Computed values

We ran DFT-HSE06 on scheelite LuNbO4 (I41/a) and found that its ρ is 7.662 g cm⁻³, its mean nearest-neighbour (NN) spacing is 1.936 Å, its unit-cell edge length a is 5.145 Å, its lattice constant c is 10.87 Å and its average distance from Nb to its 4 nearest neighbors is 1.863 Å. When Zr3In (Pmmm) is calculated with DFT-PBEsol, the ρ is 7.417 g cm⁻³, the mean nearest-neighbour (NN) spacing is 3.074 Å, the unit-cell edge length a is 3.238 Å, the cell length b is 4.066 Å, the lattice constant c is 6.607 Å and the mean distance between the indium site and the 12 closest atoms is 3.136 Å. When BSF (P3m1, #156) is calculated with r²SCAN+D3(BJ), the ρ is 2.539 g cm⁻³, the mean nearest-neighbour (NN) spacing is 1.553 Å, the unit-cell edge length a is 3.066 Å, the lattice constant c is 4.972 Å and the mean distance between the sulfur site and the 3 closest atoms is 1.955 Å. When LiAl₂TaO₆ (Pnnm, #58) is calculated with DFT-r2SCAN, the ρ is 5.738 g cm⁻³, the mean nearest-neighbour (NN) spacing is 1.822 Å, the unit-cell edge length a is 4.787 Å, the cell length b is 5.005 Å, the lattice constant c is 8.162 Å and the mean distance between the aluminum site and the 8 closest atoms is 2.184 Å. We ran DFT-r2SCAN on titanium(IV) phosphide (Pnma, #62) and found that its ρ is 3.903 g cm⁻³, its mean nearest-neighbour (NN) spacing is 2.380 Å, its unit-cell edge length a is 11.15 Å, its cell length b is 3.533 Å, its lattice constant c is 11.56 Å and its average first-shell bond length around the P site is 2.458 Å. When sulfur dioxide (Pmc2₁, #26) is calculated with HSE06+D3, the ρ is 2.483 g cm⁻³, the mean nearest-neighbour (NN) spacing is 1.499 Å, the unit-cell edge length a is 4.746 Å, the cell length b is 4.579 Å, the lattice constant c is 7.886 Å and the mean distance between the sulfur site and the 3 closest atoms is 1.572 Å. Measurements on SO2 (phase not stated) find a density of 1.928 g/cm³ (82 K). When LiFeSeS (I2₁2₁2₁, #24) is calculated with DFT-r2SCAN (remark: not the ground state; doubtful), the ρ is 3.734 g cm⁻³, the mean nearest-neighbour (NN) spacing is 2.229 Å, the unit-cell edge length a is 5.567 Å, the cell length b is 5.592 Å, the lattice constant c is 9.934 Å and the mean distance between the iron site and the 4 closest atoms is 2.174 Å. When SrMg2P2O8 (R-3) is calculated with DFT-r2SCAN, the ρ is 3.704 g cm⁻³, the mean nearest-neighbour (NN) spacing is 1.714 Å, the unit-cell edge length a is 4.823 Å, the lattice constant c is 21.78 Å and the mean distance between the strontium site and the 12 closest atoms is 2.875 Å.